According to HSE06, Ga on Al's site near the interface of Al2O3 on Al0.25Ga0.75N(0001) (2.8 Å into the amorphous Al2O3 from interface 1, the Ga face, (0001), of Al0.25Ga0.75N against Al2O3, at a site bonded to 6 O) (remark: one site in one model; shallow levels aren't counted) has a stable charge state q for EF anywhere in the Al0.25Ga0.75N band gap of 0.00 e.

According to TASK, Si replacing Ga near the interface of Si3N4 on the polar Al0.25Ga0.75N surfaces (5.8 Å deep in Al0.25Ga0.75N, measured from interface 1 (metal-polar (0001) face of Al0.25Ga0.75N against Si3N4), 4 N neighbours) (remark: one site in one model; shallow levels aren't counted) has a stable charge state q for EF anywhere in the Al0.25Ga0.75N band gap of 1 e.